compound & symmetry & system & functional & remark & result \\
\hline
ZrNbCN & R3m & N-site S (SN), 25% S-doped & LDA & - & density of states within about 0.4 eV of the Fermi level 0.242 states/eV per atom \\
yttrium hexaboride & Pm$\bar{3}$m & Y-site Ca (CaY), 1 in every 4 substituted & LDA & - & density of states within about 0.4 eV of the Fermi level 0.109 states/eV per atom \\
Ga$_{4}$Al$_{2}$N$_{5}$P & P3m1 & - & r²SCAN & - & density of states within about 0.4 eV of the Fermi level 0.038 states/eV per atom \\
Hf$_{4}$ZrN$_{5}$ (hafnium zirconium nitride) & C2/m & - & PBEsol & - & density of states within about 0.4 eV of the Fermi level 0.308 states/eV per atom \\
Ta2Si3C5 & P3m1 & B substituting for C (site 5 of 5), 20% B & PBE & doubtful & density of states within about 0.4 eV of the Fermi level 0.289 states/eV per atom \\
IrCo & R-3m & neutral Co vacancy, under -1.5% of biaxial strain in the (0001) plane ({111} on the underlying cubic axes), 32-atom cell & PBE & not the ground state & density of states within about 0.4 eV of the Fermi level 1.419 states/eV per atom; spin polarisation near the Fermi level -13.64 %; net spin moment of the cell 24.32 μB; largest spin moment on one atom 1.536 μB \\
GeSi$_{3}$C$_{3}$Sn & P3m1 & neutral native Sn interstitial (Sn$_{\mathrm{i}}$), 32-atom simulation cell & PBE & doubtful: the average over energy may be far from the value at the Fermi level itself, and can even change the other way & density of states within about 0.4 eV of the Fermi level 0.153 states/eV per atom \\
Ga$_{2}$NP & P3m1 & Ga-site Si (SiGa) (next to 1 N), 25% Si-doped & WC & doubtful & density of states within about 0.4 eV of the Fermi level 0.192 states/eV per atom \\
cubic rhenium trioxide & - & Re-site Ta (TaRe), 1 in every 8 substituted & PBE & doubtful: the k-mesh, or the interpolation on it, may be too coarse & density of states within about 0.4 eV of the Fermi level 0.237 states/eV per atom \\
intermetallic Ag$_{3}$Bi & Pm$\bar{3}$m & Bi-site Cd (CdBi), 1 in every 8 substituted & PBEsol & doubtful & density of states within about 0.4 eV of the Fermi level 0.253 states/eV per atom \\
Ti$_{2}$Al$_{3}$Si (titanium aluminum silicide) & Pm & - & AM05 & - & density of states within about 0.4 eV of the Fermi level 0.595 states/eV per atom \\
niobium & I4/mmm & neutral N interstitial (N$_{\mathrm{i}}$), 32-atom simulation cell, +1.5% equibiaxial strain parallel to (001) & PBEsol & - & density of states within about 0.4 eV of the Fermi level 1.132 states/eV per atom \\
TaSnSe$_{4}$ (tantalum tin selenide) & P$\bar{3}$m1 & Ta-site Sb (SbTa), 1 in every 4 substituted & r2SCAN+rVV10 & - & density of states within about 0.4 eV of the Fermi level 0.218 states/eV per atom \\
CaZn$_{2}$Sb$_{2}$ (calcium zinc antimonide) & P$\bar{3}$m1 & Zn-site In (InZn), 1 in every 12 substituted & PBE & - & density of states within about 0.4 eV of the Fermi level 0.135 states/eV per atom \\
Ta$_{3}$Nb$_{5}$N$_{8}$ (tantalum niobium nitride) & P3m1 & - & SCAN & - & density of states within about 0.4 eV of the Fermi level 0.085 states/eV per atom \\
W7Mo & P-4m2 & - & LDA & - & density of states within about 0.4 eV of the Fermi level 0.461 states/eV per atom \\
Hf$_{2}$Zr$_{2}$TiN$_{5}$ (hafnium zirconium titanium nitride) & R3m & Hf-site Sn (SnHf) (site 2 of 2), 1 in every 8 substituted & r2SCAN+rVV10 & - & density of states within about 0.4 eV of the Fermi level 0.329 states/eV per atom \\
CaHfNi$_{2}$C$_{2}$ (calcium hafnium nickel carbide) & P$\bar{4}$m2 & neutral Hf monovacancy (VHf), 24-atom simulation cell & PBE & - & density of states within about 0.4 eV of the Fermi level 0.447 states/eV per atom \\
TaNbN (tantalum niobium nitride) & P3m1 & neutral H interstitial (H$_{\mathrm{i}}$), 27-atom simulation cell & PBEsol & - & density of states within about 0.4 eV of the Fermi level 0.401 states/eV per atom \\
TaTi3N4 & P-3m1 & - & WC & - & density of states within about 0.4 eV of the Fermi level 0.601 states/eV per atom \\
Mn2NiPd3Ge3 & Amm2 & - & AM05 & - & density of states within about 0.4 eV of the Fermi level 0.566 states/eV per atom; spin polarisation near the Fermi level -43.28 %; largest spin moment on one atom 3.291 μB \\
beta-AgMgSb & - & Sb-site Bi (BiSb), 1 in every 8 substituted & PBE & - & density of states within about 0.4 eV of the Fermi level 0.319 states/eV per atom \\
Sn$_{2}$Ge$_{3}$Si$_{7}$ & P3m1 & neutral Ge-on-Si antisite (GeSi) (site 7 of 7), 36-atom simulation cell & PBEsol & - & density of states within about 0.4 eV of the Fermi level 0.129 states/eV per atom \\
Pt3CuAl4 & R3 & neutral Cu vacancy, 32-atom cell & r²SCAN & doubtful & density of states within about 0.4 eV of the Fermi level 0.176 states/eV per atom \\
CSi$_{3}$ & P3m1 & neutral Si monovacancy (VSi) (next to 3 C), 36-atom simulation cell & PBEsol & - & density of states within about 0.4 eV of the Fermi level 0.186 states/eV per atom \\
η2-AlCu & - & neutral Cu monovacancy (VCu) (site 3 of 3), 30-atom simulation cell & LDA & - & density of states within about 0.4 eV of the Fermi level 0.202 states/eV per atom \\
B20 NiSi & P213 & - & r²SCAN & - & density of states within about 0.4 eV of the Fermi level 0.328 states/eV per atom \\
PdAsSe & P2$_{1}$3 & - & PBEsol & - & density of states within about 0.4 eV of the Fermi level 0.435 states/eV per atom \\
Zr$_{3}$C$_{2}$ (zirconium carbide) & R$\bar{3}$c & Zr-site Hf (HfZr), 8.33% Hf-doped & PBEsol & - & density of states within about 0.4 eV of the Fermi level 0.600 states/eV per atom \\
TiTaSi$_{2}$ (titanium tantalum silicide) & R$\bar{3}$m & Ta-site Zr (ZrTa), 25% Zr-doped & WC & - & density of states within about 0.4 eV of the Fermi level 0.517 states/eV per atom \\
W$_{2}$MoCrN$_{4}$ (tungsten molybdenum chromium nitride) & P$\bar{3}$m1 & N-site O (ON) (next to 3 Cr and 3 W), 6.25% O-doped & PBEsol & doubtful & density of states within about 0.4 eV of the Fermi level 0.531 states/eV per atom \\
cubic Laves phase YIr$_{2}$ & - & Y-site Zr (ZrY), 25% Zr-doped & optB86b-vdW & doubtful: the average over energy may be far from the value at the Fermi level itself, and can even change the other way & density of states within about 0.4 eV of the Fermi level 0.756 states/eV per atom \\